DFT results

low-density amorphous structure of InGaZnO4 at 4.75 grams per cubic centimetre, O atom (neighbours Ga at 1.85 Å (which has 3 O), Ga at 1.88 Å (4 O), In at 2.16 Å (5 O); 3.07 Å from the defect) at an O vacancy (charge +1; the missing O was bonded to 1 In and 2 Ga; nearest metals Ga at 1.9 Å, In at 2.2 Å, Ga at 2.6 Å, Zn at 3.2 Å and Zn at 3.3 Å) / LAK on r²SCAN geometries (remark: a learned potential made the glass; this form is never the stable one in HSE06) / site-projected s spin magnetisation (PAW sphere): 0.007 electrons / p component of the local spin magnetization in the PAW sphere: 0.045 electrons
BN adsorbed on δ-Ni2Si(100) (b < a < c setting) with Ni termination / rev-vdW-DF2 / q_ads (Bader): -1.05 e / work-function difference between the surface with and without the adsorbate, one adsorbate per 1.05 nm²: 0.20 eV / top harmonic vibrational frequency of the adsorbed species: 1343 cm-1
a-SiO2 surface, OH coverage 4.1 nm⁻², reaction O-H* + (O)2ZrCl2* → (O)3ZrCl* + HCl (later ligand exchange; following O-H* + ZrCl4 → O-ZrCl3* + HCl and then O-H* + O-ZrCl3* → (O)2ZrCl2* + HCl; the grafted Zr is bonded to two O and one OH of the surface), 1.45 nm² slab cell / RPBE//r²SCAN+rVV10 (remark: not checked against measurements; one patch of a glass that a learned potential made) / ΔE to the non-interacting products (reaction energy): 0.87 eV / pre-desorption reaction energy (to adsorbed products): 0.68 eV / energy required to desorb the gaseous product: 0.19 eV
β-Si3N4(0001) with surface group densities of 6.0 nm⁻² (OH) and 6.0 nm⁻² (NH), trichloro(cyclopentadienyl)hafnium adsorbed, in-plane cell area 1.50 nm², pressure of the gas 10 Pa / transition-state theory on r²SCAN+rVV10 (remark: not checked against measurements; includes a surface proton's move; the slab has a lower form) / log10 θ_mol,eq (fractional, non-reactive) at 250 °C: -4.1